DFT results

compound, symmetry, case, functional, remark, result
BiSbTe3, P2/m, "C on Te's site, an ordered alloy, on the 1a site with 4 Sb + 2 Bi neighbours at a mean 3.21 Å", r2SCAN+rVV10 with HSE06 band edges, a further charge may be stable; this method missed its lab check, highest stable charge q 0.00 e; lowest stable charge state -2 e
Ga2O3 in the amorphous state, -, "O atom (bonded to 3 Ga; 2.86 Å from the defect) at an O vacancy holding two H (charge 0; as two H on metals; the missing O was bonded to 3 Ga; nearest metals Ga at 1.8 Å, Ga at 1.9 Å, Ga at 2.0 Å, Ga at 2.8 Å and Ga at 3.2 Å)", r2SCAN, such values missed their lab check; a learned potential made the glass, ¹⁷O quadrupole coupling constant (C_Q) 6.67 MHz; quadrupolar asymmetry parameter ηQ 0.36
F at the coincidence interface of Ru(0001) with N-terminated TiN(111), -, "one solute atom per 1.01 nm², matched at 16:13 surface cells, rotated by 13.9°, TiN strained by 0.3% and 0.3%", r2SCAN, "this method missed its lab check; an idealized interface, with no sites tried inside the TiN", "change in Griffith work of interfacial separation per solute atom (Rice-Wang, negative if embrittling), solute on the TiN fracture surface -3.41 eV; ΔW_sep (solute on the TiN fracture surface) -0.54 J m⁻²"
shorted thin-film capacitor of wurtzite-structured Al0.86B0.14N(0001) with N-terminated VN(111) as top and bottom electrodes, -, "film thickness 8 cation layers, ordered zigzag chains of the minor cation, B1-VN constrained to the film's in-plane lattice, one domain", RPBE on r2SCAN+rVV10 geometries, not checked against measurements; an electrode reconstructed; an interface reacted; sensitive to spin, out-of-plane electric field Ez inside the film (negative if antiparallel to P) -1.1 MV/cm
amorphous InZnO_x (In/Zn = 2/1), -, "In atom (bonded to 5 O; 3.67 Å from the defect) at an O vacancy with one H 2.7 Å away (charge -1; as H on metal; the missing O was bonded to 3 In and 1 Zn; the metals nearest to the vacant site are In at 1.5 Å, In at 2.1 Å, Zn at 2.2 Å, In at 2.4 Å and In at 3.7 Å)", r2SCAN, "not checked against measurements; a learned potential made the glass; it may ionize in a larger cell; metals trap two of the electrons, and in HSE06 such forms are almost never as stable as charge +1; without the cell's charged background, about 0.2 eV higher per unit of positive charge; with the core hole its sign may differ", initial-state indium 1s core-electron binding energy minus its mean value in the film without defects -0.18 eV; initial-state In 1s core-level binding energy shift relative to the same atom in the defect-free structure 0.03 eV
indium(III) phosphide (InP), "F-43m, #216", "Be on In's site at the In core of the Lomer edge dislocation, Burgers vector 1/2⟨110⟩, line along ⟨110⟩, glide plane (001), core structure: 5/7 ring, one defect per 16.7 Å of line", HSE06 on r2SCAN geometries, "the same calculation in r2SCAN missed its lab check in Si; includes the potential of a charged line, which depends on the cell; the crystal between the cell's cores is strongly sheared", "defect–dislocation binding energy at EF = EV + 0.59 eV, positive for attraction 1.07 eV; defect–dislocation binding energy at EF = EV + 0.91 eV, positive for attraction 0.43 eV"
amorphous HfO2 on monolayer WSe2, -, W atom (bonded to 5 Se at 2.49 to 2.53 Å and 2 W at 3.08 Å; 2.5 Å from the defect's centre; 3.2 Å into the monolayer WSe2 from the other interface) at a Se vacancy (charge 0; 1.6 Å into the monolayer WSe2 from the interface) in a stack, HSE06 ΔSCF on HSE06+D3(BJ) geometries, atoms' shifts narrowly missed their lab check; one small model of the interface, W 4f BE shift vs. the same atom without the defect 0.04 eV
amorphous GaZnO_x (Ga/Zn = 1/2), -, "O atom (of a hydroxyl; neighbours Ga at 1.97 Å (which has 4 O), Zn at 1.98 Å (4 O); H at 0.979 Å; 0.98 Å from the defect) at interstitial H (charge +1; as a hydroxyl; nearest metals Zn at 2.3 Å, Ga at 2.4 Å, Ga at 2.8 Å, Zn at 3.0 Å and Zn at 3.1 Å)", LAK with a full core hole on r2SCAN geometries, such values missed their lab check; a learned potential made the glass; includes a lasting rearrangement of the glass, "ΔE_onset (O K-edge XAS, relative to the same atom without the defect) 2.07 eV; O K-edge XAS centroid shift vs. the same atom in the defect-free structure 0.61 eV"
"CH3OH* → CH2OH* + H* on D0₂₃-ZrAl3(110), Al-terminated", -, -, harmonic transition-state theory on RPBE//rev-vdW-DF2, -, "log10 of the rate constant of the forward reaction in s⁻¹ at 200 °C -4.3; log10 of the rate constant of the forward reaction in s⁻¹ at 300 °C -1.4; log10 of the rate constant of the forward reaction in s⁻¹ at 400 °C 0.6; 300 °C reverse rate constant per site at unit coverages, log10(k/s⁻¹) -1.5; common logarithm of the reaction probability per molecule striking the surface from the gas at 300 °C -15.0"
monoclinic hafnia, "P2_1/c, #14", "W_Hf-H_i associate, 0 charge state, S = 1/2, symmetry close to C1", r2SCAN on HSE06 geometries, -, summed spin population Σρ(H) 0.00 electrons; summed spin population Σρ(Hf) 0.04 electrons; summed spin population Σρ(O) 0.20 electrons; summed spin population Σρ(W) 0.76 electrons
amorphous GaZnO_x (Ga/Zn = 1/1), -, "O atom (bonded to 2 Ga and 1 Zn; 3.55 Å from the defect) at interstitial H (charge -1; as a hydroxyl; nearest metals Zn at 2.2 Å, Ga at 2.5 Å, Zn at 2.5 Å, Zn at 2.7 Å and Ga at 3.0 Å)", LAK on r2SCAN geometries, such values missed their lab check; a learned potential made the glass; metals trap two of the electrons, ¹⁷O quadrupole coupling constant (C_Q) 5.09 MHz
bond scission in Mo(NH2)Cl5* to give MoCl5* and NH2* on a β-Mo2N(001) slab terminated by Mo and N atoms, -, -, r2SCAN+rVV10//rev-vdW-DF2, "the same calculation in rev-vdW-DF2 missed its lab check; may include the slab's own magnetism; the path may rise further; only an estimate, as no saddle converged; further bonds break past the saddle", transition-state energy relative to the adsorbed reactant 0.48 eV
cristobalite-like GeSe2, I-42d, "interstitial W, in the growth that favours it most, with chemical potentials relative to the elements of -1 eV for W", r2SCAN+rVV10 with HSE06 band edges, a lower state may be missing; not checked against measurements, "E_f(q = -4, EF = E_VBM) 11.49 eV; formation energy with the Fermi level at midgap 3.89 eV"
abstraction reaction Nb(CH3O)5 + CH3 → Nb(CH3O)4(HCHO) + CH4 in the gas phase, -, -, ωB97X-D3(BJ), -, "entropy of activation at 298 K and 1 bar (doublet pathway, from separated reactants) -150.0 J/(mol K); ZPVE term in the enthalpy barrier for the doublet channel with respect to infinitely separated reactants -1.5 kJ mol⁻¹"
"HfSi(210) surface reaction SiH3I* → SiH3* + I* (Si-terminated slab, cell edges b < c < a)", -, -, rev-vdW-DF2, not checked against measurements, ΔEr (each adsorbed species calculated separately) -0.20 eV
hexagonal La2O3, P-3m1, "F on O's site next to Si on La's site, charge 0, on the O site with 4 La at 2.37 to 2.45 Å", r2SCAN, -, mean Bader charge on 2 O atoms at 2.3 Å from the defect centre -1.55 e; mean Bader charge on 2 O atoms at 3.0 Å from the defect centre -1.40 e; net Bader charge of one oxygen atom located 3.3 Å from the centre of the defect -1.35 e; mean Bader charge on 2 La atoms at 3.4 Å from the defect centre 2.12 e; net Bader charge of one oxygen atom located 3.5 Å from the centre of the defect -1.55 e; net Bader charge of one lanthanum atom located 3.5 Å from the centre of the defect 2.10 e
cubic ZnS (F-43m) doped with I on 3.12% of the S sites (8.0×10²⁰ cm⁻³), -, "periodically repeated neutral dopants, lattice constants fixed at the undoped r2SCAN values", r2SCAN, "not checked against measurements; rough, as the carriers share unlike valleys", direction-averaged linear strain of the lattice at zero stress 0.708 %; doping-induced linear strain coefficient β (ε = βN) 8.87 Å3; calculated lattice-strain component of ΔEg upon doping -0.098 eV
silicon carbodiimide nitride (Si2CN4), "Aea2, #41", "Ar_i center, Δμi = 0 for all elements, relative to the elemental phases", rev-vdW-DF2 with HSE06 band edges, a lower state may be missing; not checked against measurements, formation energy with the Fermi level at midgap 0.82 eV; most stable charge state with the Fermi level at midgap 0.00 e
amorphous Si4O5N2, -, "reaction Si-N + HBr → Si-Br + H-N of one molecule with one Si-N bond, at one 1.75 Å bond picked for a low transition state, with the attacked Si bonded to 2 O and 2 N, and the leaving N to 3 Si at angles of 115° and 129° to the bond, at the transition state", r2SCAN+rVV10, a learned potential made the glass; the attacked bond doesn't fully break, imaginary frequency ωi of the unstable mode in an otherwise rigid glass 511 cm^-1; Si–N distance for the scissile bond (attacked to departing atom) 1.82 Å; Si–Br_mol distance at the attacked Si 3.29 Å; distance between the attacking molecule's bromine and the transferring hydrogen 1.72 Å; d(N_leaving–H_transferred) 1.30 Å
"breaking of the Al-N bond in a cluster model of AlN, Al(OH)F(H2O)-NHAl(OH)2(H2O), on reaction with F⁻ in the aqueous phase", -, "with 3 extra explicit water molecules and 1 M etchant, route where the new group first attaches to the metal", B3LYP-D4/C-PCM, "this method missed its lab check; the metal has fewer neighbors than in many solids, so may react far more easily than its film; the metal may hold too few waters; ωB97M-V's barriers on metals are below measured ones; forms with a further bridge, which can be much lower, were left out", Gibbs free energy increase at 25 °C between the two points that define the ωB97M-V barrier 41.2 kJ mol⁻¹
an α-In2Se3-type monolayer of In2SeTe2 (Se-In-Te-In-Te from the bottom), -, "the polar form is the one with its fourfold metal below, in a form that is polar, but stacked as AbBaC, on its own relaxed lattice", r2SCAN+rVV10, "not checked against measurements; rough, as the gap is nearly or fully closed", total energy minus that of the polar structure 2.31 meV per 5-atom cell
N in a subsurface interstitial site below the Si-terminated (021) surface of C49-TiSi2, -, "axes a < c < b, 1.2 N atoms/nm², most stable site 2.37 to 4.73 Å deep", BEEF-vdW on rescaled rev-vdW-DF2 geometries, the same calculation in rev-vdW-DF2 missed its lab check on pure metals; the real surface would probably be partly covered by its own adatoms, "energy change on absorbing one nitrogen atom from NH3 gas, leaving 3/2 H2 in the gas phase (negative if energy is released) 1.93 eV; ΔE relative to on-surface N 2.24 eV"
bare copper (100) substrate, -, "band of the symmetric C-H stretch of CH3 bonded to Si (3 modes per cell) at the reacting site after the step SiMe3(NMe2) → SiMe3* + NMe2*, supercell cross-section 1.0 nm²", r2SCAN+rVV10, not checked against measurements; the product may have lower forms, absolute IR intensity A per cell (E-field perpendicular to the surface) 21 km/mol
intermetallic Pt2Al3, "P-3m1, #164", "free-standing 1.25 nm diameter [0001] nanowire, wire stoichiometry Al24Pt16, 40 atoms in the 1D unit cell", PBEsol on rescaled r2SCAN geometries, this method missed its lab check on elements' work functions, work function 4.59 eV